[SCAN+rVV10] K4Ta3NbO12 [Im-3m, No. 229], neutral V_K center, 40-atom cell, from the pure elements: E_f = 5.07 eV
[optB88-vdW] Sn5Ge3Si4 [P1, No. 1], neutral V_Ge center (next to 1 Ge, 2 Si and 1 Sn), 24-atom cell, from the pure elements (remark: doubtful: it includes the strain energy of another functional's geometry): E_f = 0.69 eV
[DFT-HSE06] NiCu7Zn4 [P-1], neutral Cu vacancy (next to 6 Cu and 6 Zn), 24-atom cell, from the pure elements (remark: doubtful: it includes the strain energy of another functional's geometry): E_f = 0.69 eV
[optB88-vdW] Zr5NbCN5 [P4/mmm, No. 123], neutral Nb_Zr center (next to 1 C and 5 N), 48-atom cell, from the pure elements (remark: doubtful: it includes the strain energy of another functional's geometry): E_f = 1.47 eV